In experiments on Cs3BAs2 (monoclinic), the band gap is 1.8 eV (single crystal). r2SCAN+rVV10 predicts that Cs₃BAs₂ (space group #14) has a theoretical E_gap of 1.97 eV.
HSE06 gives KMgSb (space group #129) a theoretical E_gap of 1.87 eV.
HSE06 gives Sr(N₃)Cl (space group #11) a theoretical E_gap of 5.57 eV.
HSE06 gives InAl4Sb5 (space group Imm2) a theoretical E_gap of 1.60 eV.